At the r2SCAN+rVV10 level, LaZrAs2 (lanthanum zirconium arsenide) [No. 166] shows an in-plane ρλ product of 17.00 10⁻¹⁶ Ω m² and an out-of-plane (c-axis) ρλ product of 18.67 10⁻¹⁶ Ω m².
According to r2SCAN+D3(BJ), YVS4 (yttrium vanadium sulfide) [No. 2] (remark: doubtful) has a hole effective mass (harmonic mean over directions) of 1.521 m0.
At the PBEsol level, Cd4HgZnS6 [P3m1] (remark: without LO-TO splitting) shows a highest phonon wavenumber at q = 0 (without LO–TO splitting) of 320 cm^-1.
At the PBEsol level, Ge2Sn [No. 129] shows a D_calc of 6.769 g cm⁻³, a nearest-neighbor distance averaged over all atoms of 2.910 Å, a unit-cell parameter a of 4.088 Å, a c of 7.749 Å and an average Ge-site bond length (first coordination sphere) of 3.008 Å.
At the r2SCAN level, zinc silicon diarsenide (ZnSiAs2) [No. 160] ((11-20) plane strained biaxially by +2%) (remark: without LO-TO splitting) shows a highest phonon wavenumber at q = 0 (without LO–TO splitting) of 426 cm^-1.
At the MACE-MPA-0 (machine-learned potential) level, MgYNO [No. 123] shows a heat of formation of -2.1 eV/atom.
At the r2SCAN+SOC level, VMoN (vanadium molybdenum nitride) [No. 129] (in the TaMoN lattice) shows a N(E) within ~0.2 eV of E_F of 0.616 states/eV per atom.
At the MS-B86bl level, Hf3SSe2Te3 [No. 156] (ε_biax = -4.5% in the (0001) plane, all other strains zero) shows a N(E) within ~0.2 eV of E_F of 0.262 states/eV per atom.
At the PBEsol level, tricalcium diarsenide (Ca3As2) [No. 164] shows a mean atomic volume of 27 Å³ per atom.
At the PET-OMAD-S (machine-learned potential) level, CuIn2AsTe2 [No. 119] shows a bulk elastic modulus of 50 GPa.
At the r2SCAN+D3(BJ)-ATM level, Nb4TeSe [No. 74] shows a mean atomic volume of 21 Å³ per atom.
According to MS2, CoAuIn3 intermetallic [No. 156] (pressure: 3 GPa) has a mean atomic volume of 19 Å³ per atom.